tetragonal bismuth oxychloride, Po incorporated on the Bi sublattice (Po<sub>Bi</sub>) by the study of a defect in HSE06 (with r2SCAN+rVV10's lattice and size correction) => defect acceptor charge transition level (CTL) relative to E<sub>V</sub> from the HSE06 hybrid functional 3.50 eV, ionisation energy of the defect's deepest level with respect to the nearer band edge (HSE06) 0.06 eV, HSE06 donor transition level of the dopant below the conduction-band minimum 0.06 eV
2H-tungsten diselenide, Se-on-W antisite (Se<sub>W</sub>) by the study of a defect in HSE06 (with r2SCAN+rVV10's lattice and size correction) => defect acceptor charge transition level (CTL) relative to E<sub>V</sub> from the HSE06 hybrid functional 0.89 eV, ionisation energy of the defect's deepest level with respect to the nearer band edge (HSE06) 0.63 eV
Bi2O2(TeO3) [Aem2], Po on Bi's site by the study of a defect in HSE06 (with r2SCAN+rVV10's lattice and size correction) => defect acceptor charge transition level (CTL) relative to E<sub>V</sub> from the HSE06 hybrid functional 2.68 eV, ionisation energy of the defect's deepest level with respect to the nearer band edge (HSE06) 0.61 eV, HSE06 donor transition level of the dopant below the conduction-band minimum 0.61 eV
SrGe(PO<sub>4</sub>)<sub>2</sub> [C2/c], F incorporated on the O sublattice (F<sub>O</sub>) by the study of a defect in HSE06 (with r2SCAN's lattice and size correction) => defect acceptor charge transition level (CTL) relative to E<sub>V</sub> from the HSE06 hybrid functional 4.52 eV, ionisation energy of the defect's deepest level with respect to the nearer band edge (HSE06) 2.03 eV, HSE06 donor transition level of the dopant below the conduction-band minimum 2.03 eV
ScInTe3 [Cmc21], V on Sc's site by the study of a defect in HSE06 (with r2SCAN+rVV10's lattice and size correction) => defect acceptor charge transition level (CTL) relative to E<sub>V</sub> from the HSE06 hybrid functional 0.27 eV, ionisation energy of the defect's deepest level with respect to the nearer band edge (HSE06) 0.27 eV
Ba<sub>2</sub>CrO<sub>5</sub> [C2/m], vanadium incorporated on the Cr sublattice by the study of a defect in HSE06 (with r2SCAN's lattice and size correction) => defect acceptor charge transition level (CTL) relative to E<sub>V</sub> from the HSE06 hybrid functional 1.06 eV, ionisation energy of the defect's deepest level with respect to the nearer band edge (HSE06) 1.06 eV
LiNbO2 [P63/mmc], interstitial H by the study of a defect in HSE06 (with r2SCAN's lattice and size correction) => defect acceptor charge transition level (CTL) relative to E<sub>V</sub> from the HSE06 hybrid functional 1.96 eV, ionisation energy of the defect's deepest level with respect to the nearer band edge (HSE06) 0.81 eV, depth of the hydrogen interstitial donor level below the conduction band edge, from HSE06 0.81 eV, HSE06 formation energy of H_i⁺ at the VBM (H<sub>2</sub> gas reference) 1.80 eV
MgZn<sub>2</sub>Te<sub>3</sub> [Cc], Fe incorporated on the Zn sublattice (Fe<sub>Zn</sub>) by the study of a defect in HSE06 (with r2SCAN+rVV10's lattice and size correction) => defect acceptor charge transition level (CTL) relative to E<sub>V</sub> from the HSE06 hybrid functional 2.14 eV, ionisation energy of the defect's deepest level with respect to the nearer band edge (HSE06) 0.45 eV
Ag<sub>3</sub>Ge<sub>5</sub>P<sub>6</sub> [I-43m], H interstitial (H<sub>i</sub>) by the study of a defect in HSE06 (with r2SCAN's lattice and size correction) => defect acceptor charge transition level (CTL) relative to E<sub>V</sub> from the HSE06 hybrid functional 0.89 eV, HSE06 formation energy of H_i⁺ at the VBM (H<sub>2</sub> gas reference) 0.89 eV
CsHf<sub>2</sub>Br<sub>9</sub> [P2/c], Nb incorporated on the Hf sublattice (Nb<sub>Hf</sub>) by the study of a defect in HSE06 (on r2SCAN+rVV10's structures) => defect acceptor charge transition level (CTL) relative to E<sub>V</sub> from the HSE06 hybrid functional 3.04 eV, ionisation energy of the defect's deepest level with respect to the nearer band edge (HSE06) 1.54 eV, HSE06 donor transition level of the dopant below the conduction-band minimum 2.58 eV
orthorhombic lithium magnesium nitride, H interstitial (H<sub>i</sub>) by the study of a defect in HSE06 (with r2SCAN+rVV10's lattice and size correction) => defect acceptor charge transition level (CTL) relative to E<sub>V</sub> from the HSE06 hybrid functional 2.33 eV, ionisation energy of the defect's deepest level with respect to the nearer band edge (HSE06) 1.16 eV, depth of the hydrogen interstitial donor level below the conduction band edge, from HSE06 1.16 eV, HSE06 formation energy of H_i⁺ at the VBM (H<sub>2</sub> gas reference) -0.65 eV
Zr7O11N2 [P1], Nb on Zr's site by the study of a defect in HSE06 (with r2SCAN's lattice and size correction) => defect acceptor charge transition level (CTL) relative to E<sub>V</sub> from the HSE06 hybrid functional 3.81 eV, ionisation energy of the defect's deepest level with respect to the nearer band edge (HSE06) 1.32 eV, HSE06 donor transition level of the dopant below the conduction-band minimum 1.32 eV
Cu<sub>2</sub>MoO<sub>4</sub> [Fddd], Ta incorporated on the Mo sublattice (Ta<sub>Mo</sub>) by the study of a defect in HSE06 (with r2SCAN's lattice and size correction) => defect acceptor charge transition level (CTL) relative to E<sub>V</sub> from the HSE06 hybrid functional 0.56 eV, ionisation energy of the defect's deepest level with respect to the nearer band edge (HSE06) 0.56 eV
ZnBe<sub>2</sub>Se<sub>3</sub> [Cc], Al incorporated on the Be sublattice (Al<sub>Be</sub>) by the study of a defect in HSE06 (with r2SCAN's lattice and size correction) => defect acceptor charge transition level (CTL) relative to E<sub>V</sub> from the HSE06 hybrid functional 3.13 eV, ionisation energy of the defect's deepest level with respect to the nearer band edge (HSE06) 0.39 eV, HSE06 aluminum donor ionization energy 0.39 eV
beta-Ga2O3 [C2/m], Cu on Ga's site by the study of a defect in HSE06 (with r2SCAN's lattice and size correction) => defect acceptor charge transition level (CTL) relative to E<sub>V</sub> from the HSE06 hybrid functional 2.05 eV, ionisation energy of the defect's deepest level with respect to the nearer band edge (HSE06) 2.05 eV
Bi<sub>3</sub>Te<sub>2</sub>S [P-3m1], Se interstitial (Se<sub>i</sub>) by a hydrogen-like model (on r2SCAN+rVV10's band mass) (remark: a hydrogen-like estimate) => defect acceptor charge transition level (CTL) relative to E<sub>V</sub> from the HSE06 hybrid functional 0.00 eV, ionisation energy of the defect's deepest level with respect to the nearer band edge (HSE06) 0.00 eV
Be<sub>2</sub>GeSiN<sub>4</sub> [I-4], N vacancy (V<sub>N</sub>) by the study of a defect in HSE06 (with r2SCAN's lattice and size correction) => defect acceptor charge transition level (CTL) relative to E<sub>V</sub> from the HSE06 hybrid functional 4.46 eV, energy distance from the anion vacancy's deepest charge transition level to the closer band edge with the HSE06 hybrid functional 0.78 eV, E<sub>C</sub> − E<sub>D</sub> (HSE06) 0.78 eV